Calculated properties

amorphous InGaZnO<sub>4</sub> with a low mass density of 5.53 g cm⁻³, O atom (bonded to 1 In and 2 Ga; 3.66 Å from the defect) at an O vacancy (charge 0; the missing O was bonded to 2 In and 1 Zn; nearest metals In at 1.6 Å, In at 1.9 Å, Zn at 3.4 Å, Zn at 3.4 Å and Zn at 3.5 Å); r²SCAN (remark: such values missed their lab check; a learned potential made the glass); C_Q (e²qQ/h) of ¹⁷O 5.61 MHz; asymmetry η<sub>Q</sub> of the quadrupole coupling tensor 0.05